Calculated properties

## free-standing Hf0.5Zr0.5O2 slab (parent phase: polar orthorhombic Pca21, orientation: (001), cation layers: 4), polar axis c, Hf and Zr in alternate planes, 1×2 cell, with 1 × (O²⁻ added on the positive face and O²⁻ taken off on the negative face) per 53 Å² cell
LDA on r2SCAN+rVV10 geometries results
remark: not checked against measurements; it may have no barrier to the lower form; only metastable
vacuum level at the polarization's positive face minus that at its negative face: -0.26 eV

## free-standing ZrO2 slab (parent phase: polar orthorhombic Pca21, orientation: (111), cation layers: 5), polar axis c, with 1 HF taken up on each face per 46 Å² cell
r2SCAN on r2SCAN+rVV10 geometries results
remark: not checked against measurements; it may have no barrier to the lower form; sensitive to the arrangement of H; only metastable
vacuum level at the polarization's positive face minus that at its negative face: -1.29 eV